Calculations on the reaction CHC* → CH* + C* on N/Ti-terminated TiN(100) with harmonic transition-state theory on r2SCAN+rVV10//rev-vdW-DF2 (remark: the same calculation in rev-vdW-DF2 missed its lab check on barriers) yield a log10 of the forward rate constant in s⁻¹ (200 °C) of -10.4, a log10 of the forward rate constant in s⁻¹ (300 °C) of -6.6, a log10 of the forward rate constant in s⁻¹ (400 °C) of -4.0 and a log10 of the backward rate constant in s⁻¹ (300 °C, per site at unit coverages) of 8.3. Calculations on Si2_ad → 2 Si_ad on Ru(0001) with harmonic transition-state theory on r2SCAN+rVV10//rev-vdW-DF2 (remark: the same calculation in rev-vdW-DF2 missed its lab check on barriers; an adsorbate's atoms are at most weakly bonded to each other) yield a log10 of the forward rate constant in s⁻¹ (200 °C) of 9.7, a log10 of the forward rate constant in s⁻¹ (300 °C) of 10.2 and a log10 of the forward rate constant in s⁻¹ (400 °C) of 10.5. With harmonic transition-state theory on r2SCAN+rVV10//rev-vdW-DF2, we obtain for the elementary step SiCl2* + * → SiCl* + Cl* on Mo(111) (remark: the same calculation in rev-vdW-DF2 missed its lab check on barriers; further bonds break past the saddle) a log10 of the forward rate constant in s⁻¹ (200 °C) of 11.7, a log10 of the forward rate constant in s⁻¹ (300 °C) of 11.9, a log10 of the forward rate constant in s⁻¹ (400 °C) of 12.0, a log10 of the backward rate constant in s⁻¹ (300 °C, per site at unit coverages) of -1.9 and a log10 of the reaction probability per collision from the gas (300 °C) of 0.0. With harmonic transition-state theory on optB88-vdW//rev-vdW-DF2, we obtain for B–hfac bond cleavage on Ir(111) (BOC(CF3)(CHC(CF3)(O))* → hfac* + B*) (hfac: hexafluoroacetylacetonate) (remark: the same calculation in rev-vdW-DF2 missed its lab check on barriers; the barrier may be too low, as DFT didn't follow the whole path; a much lower path may exist) a log10 of the forward rate constant in s⁻¹ (200 °C) of -3.7, a log10 of the forward rate constant in s⁻¹ (300 °C) of -0.7, a log10 of the forward rate constant in s⁻¹ (400 °C) of 1.5 and a log10 of the backward rate constant in s⁻¹ (300 °C, per site at unit coverages) of 7.6. Calculations on O2_ad → 2 O_ad on Rh(211) with harmonic transition-state theory on RPBE//rev-vdW-DF2 (remark: it probably has a faster way to split) yield a log10 of the forward rate constant in s⁻¹ (200 °C) of 10.9, a log10 of the forward rate constant in s⁻¹ (300 °C) of 11.3, a log10 of the forward rate constant in s⁻¹ (400 °C) of 11.6, a log10 of the backward rate constant in s⁻¹ (300 °C, per site at unit coverages) of -9.2 and a log10 of the reaction probability per collision from the gas (300 °C) of 0.0. Calculations on the reaction Mo((CH3)3CN)(N(CH3)2)* → Mo(N(CH3)2)* + (CH3)3CN* on Si-terminated hexagonal MoSi2(10-11) with harmonic transition-state theory on RPBE//rev-vdW-DF2 (remark: the saddle has no imaginary mode on a rigid slab) yield a log10 of the forward rate constant in s⁻¹ (200 °C) of 13.0, a log10 of the forward rate constant in s⁻¹ (300 °C) of 13.1, a log10 of the forward rate constant in s⁻¹ (400 °C) of 13.1 and a log10 of the backward rate constant in s⁻¹ (300 °C, per site at unit coverages) of 3.4. Calculations on Al(CH3)ClI* dissociation to AlClI* + CH3* on Al3Ta(110)-Al with harmonic transition-state theory on rev-vdW-DF2 (remark: this method missed its lab check on barriers; the saddle has no imaginary mode on a rigid slab) yield a log10 of the forward rate constant in s⁻¹ (200 °C) of 4.8, a log10 of the forward rate constant in s⁻¹ (300 °C) of 6.1, a log10 of the forward rate constant in s⁻¹ (400 °C) of 7.1, a log10 of the backward rate constant in s⁻¹ (300 °C, per site at unit coverages) of 10.3 and a log10 of the reaction probability per collision from the gas (300 °C) of 0.0. With harmonic transition-state theory on rev-vdW-DF2, we obtain for dissociation of adsorbed CH3C(CH2)OH into CH3C(CH)OH* and H* on Al-terminated RuAl(100) (remark: this method missed its lab check on barriers) a log10 of the forward rate constant in s⁻¹ (200 °C) of -1.3, a log10 of the forward rate constant in s⁻¹ (300 °C) of 1.4, a log10 of the forward rate constant in s⁻¹ (400 °C) of 3.3, a log10 of the backward rate constant in s⁻¹ (300 °C, per site at unit coverages) of 3.0 and a log10 of the reaction probability per collision from the gas (300 °C) of -4.9. With harmonic transition-state theory on optB88-vdW//rev-vdW-DF2, we obtain for the reaction CH3CHCHC* → CH2CHCHC* + H* on W(110) (remark: the same calculation in rev-vdW-DF2 missed its lab check on barriers) a log10 of the forward rate constant in s⁻¹ (200 °C) of 8.1, a log10 of the forward rate constant in s⁻¹ (300 °C) of 9.0, a log10 of the forward rate constant in s⁻¹ (400 °C) of 9.6 and a log10 of the backward rate constant in s⁻¹ (300 °C, per site at unit coverages) of 3.4. With harmonic transition-state theory on RPBE//rev-vdW-DF2, we obtain for the reaction Al(CH3CH(CH2)CH3)2(N(CH3)2)* → Al(CH3CH(CH2)CH3)2* + N(CH3)2* on Al-terminated γ-TiAl(110) a log10 of the forward rate constant in s⁻¹ (200 °C) of 7.5, a log10 of the forward rate constant in s⁻¹ (300 °C) of 8.5, a log10 of the forward rate constant in s⁻¹ (400 °C) of 9.2, a log10 of the backward rate constant in s⁻¹ (300 °C, per site at unit coverages) of 7.3 and a log10 of the reaction probability per collision from the gas (300 °C) of -9.8. With harmonic transition-state theory on rev-vdW-DF2, we obtain for the reaction MoBr* → Mo* + Br* on Mo/N-terminated β-Mo2N(001) (remark: this method missed its lab check on barriers) a log10 of the forward rate constant in s⁻¹ (200 °C) of 8.6, a log10 of the forward rate constant in s⁻¹ (300 °C) of 9.3, a log10 of the forward rate constant in s⁻¹ (400 °C) of 9.8 and a log10 of the backward rate constant in s⁻¹ (300 °C, per site at unit coverages) of 10.4.